Calculated properties

Q: What does SCAN give for MgZnO2 (space group P-4m2) ((001) in-plane biaxial strain of -2%)?
A: The energy relative to the unstrained structure is 4.000 meV atom⁻¹ and the mean in-plane stress (negative in compression) is -2.332 GPa.

Task: estimate the PET-OMat-S+D3(BJ) (machine-learned potential) result for Al4Sb3P (space group P-43m) (-1% biaxial strain in the (001) plane).
Answer: energy relative to the unstrained structure 1.468 meV atom⁻¹ and mean in-plane stress (negative in compression) -0.891 GPa

Q: What does SevenNet-0 (machine-learned potential) give for bismuth oxyselenide (space group I4/mmm) ((110) in-plane biaxial strain of -0.8%)?
A: The energy relative to the unstrained structure is 1.099 meV atom⁻¹ and the mean in-plane stress (negative in compression) is -1.165 GPa.

Q: What does PET-OMat-S (machine-learned potential) give for Zr3Al3C5 (space group P63/mmc) ((11-20) in-plane biaxial strain of -1.2%)?
A: The energy relative to the unstrained structure is 4.628 meV atom⁻¹ and the mean in-plane stress (negative in compression) is -5.096 GPa.

Q: What does PET-MAD-S 1.6+D3(BJ) (machine-learned potential) give for Ba2HfZrO6 (space group P4/mmm) (+1.5% uniaxial strain along [001])?
A: The energy relative to the unstrained structure is 2.943 meV atom⁻¹ and the σ_uniaxial (tensile > 0) is 4.205 GPa.

Q: What does PBEsol give for inverse perovskite Ba3PbO (space group Pm-3m) (-2.4% biaxial strain in the (001) plane, other dimensions held)?
A: The energy relative to the unstrained structure is 12.55 meV atom⁻¹ and the mean in-plane stress (negative in compression) is -2.728 GPa.

Task: estimate the Stillinger-Weber (force field) result for a sheet of WSeTe (-0.5% uniaxial strain along a shortest lattice vector).
Answer: energy relative to the unstrained structure 0.266 meV atom⁻¹ and uniaxial stress (tension positive) -0.511 N/m

Q: What does PBE give for cubic Sb2Pb2O7 (ε_[110] = +1%, uniaxial)?
A: The energy relative to the unstrained structure is -1.968 meV atom⁻¹ and the σ_uniaxial (tensile > 0) is 1.834 GPa.

Task: estimate the LDA result for Ta2O5 (space group Pbam) (+2.4% biaxial strain in the (010) plane, other dimensions held).
Answer: energy relative to the unstrained structure 2.522 meV atom⁻¹ and mean in-plane stress (negative in compression) 1.252 GPa

Task: estimate the rigid-ion Morse (force field) result for MgZn2O3 (space group Cmc21) (strained +1.5% in shear between [010] and [100]).
Answer: energy relative to the unstrained structure 0.276 meV atom⁻¹ and shear stress τ 0.502 GPa

Task: estimate the PET-OMAD-S (machine-learned potential) result for epsilon-Cu3Sn (space group Pmmn) ((001) in-plane biaxial strain of +0.75%).
Answer: energy relative to the unstrained structure 0.763 meV atom⁻¹ and mean in-plane stress (negative in compression) 1.128 GPa

Q: What does SevenNet-l3i5 (machine-learned potential) give for Ni6As2P (space group P-6) ((0001) in-plane biaxial strain of +2.25%)?
A: The energy relative to the unstrained structure is 0.161 meV atom⁻¹ and the mean in-plane stress (negative in compression) is -0.403 GPa.

Task: estimate the SevenNet-l3i5+D3(BJ) (machine-learned potential) result for Ba2ZrSnO6 (space group P4/mmm) (ε_[100] = +1%, uniaxial).
Answer: energy relative to the unstrained structure 1.140 meV atom⁻¹ and σ_uniaxial (tensile > 0) 2.428 GPa

Q: What does revPBE give for PZT 50/50 (space group P4mm) (under biaxial strain of -3% in the (001) plane, other dimensions fixed) (remark: doubtful: it includes the strain energy of another functional's geometry)?
A: The energy relative to the unstrained structure is 37.14 meV atom⁻¹.

Q: What does PBE+D3(BJ) give for Cd2SSe (space group P-4m2) (+3.6% shear strain between [100] and [001])?
A: The energy relative to the unstrained structure is 2.352 meV atom⁻¹ and the shear stress τ is 0.782 GPa.

Q: What does PBEsol give for La2Se2HI (space group Pmm2) (under biaxial strain of +2% in the (100) plane, other dimensions fixed)?
A: The energy relative to the unstrained structure is 5.001 meV atom⁻¹ and the mean in-plane stress (negative in compression) is 1.451 GPa.

Q: What does EAM (force field) give for silver (space group R-3m) (ε_[1-100] = +3%, uniaxial)?
A: The energy relative to the unstrained structure is 4.627 meV atom⁻¹ and the σ_uniaxial (tensile > 0) is 2.856 GPa.

Task: estimate the PBE+D3(BJ) result for alpha-tin monoxide (space group P4/nmm) (under biaxial strain of +1.6% in the (001) plane, other dimensions fixed).
Answer: energy relative to the unstrained structure 4.180 meV atom⁻¹ and mean in-plane stress (negative in compression) 2.632 GPa

Task: estimate the vdW-DF2 result for Ga5P3As2 (space group R3m) (under biaxial strain of -2.25% in the (0001) plane, other dimensions fixed).
Answer: energy relative to the unstrained structure 11.40 meV atom⁻¹ and mean in-plane stress (negative in compression) -3.567 GPa

Q: What does PBE give for CdZnSn2O6 (space group R3) (strained +4.5% in shear between [11-20] and [0001])?
A: The energy relative to the unstrained structure is 1.538 meV atom⁻¹ and the shear stress τ is 0.850 GPa.

Task: estimate the PBEsol result for diamond (carbon) ((001) in-plane biaxial strain of +3%).
Answer: energy relative to the unstrained structure 34.84 meV atom⁻¹ and mean in-plane stress (negative in compression) 31.52 GPa

Task: estimate the CHGNet 0.3.0 (machine-learned potential) result for wurtzite silicon carbide ((0001) in-plane biaxial strain of +1.5%).
Answer: energy relative to the unstrained structure 4.674 meV atom⁻¹ and mean in-plane stress (negative in compression) 4.684 GPa

Task: estimate the CHGNet 0.3.0 (machine-learned potential) result for SnSi3Ge4 (space group P-43m) (-2.25% biaxial strain in the (111) plane).
Answer: energy relative to the unstrained structure 3.576 meV atom⁻¹ and mean in-plane stress (negative in compression) -1.165 GPa

Task: estimate the rigid-ion Morse (force field) result for Ba2SnTiO6 (space group P4/mmm) (under biaxial strain of +3% in the (110) plane, other dimensions fixed).
Answer: energy relative to the unstrained structure 24.23 meV atom⁻¹ and mean in-plane stress (negative in compression) 8.872 GPa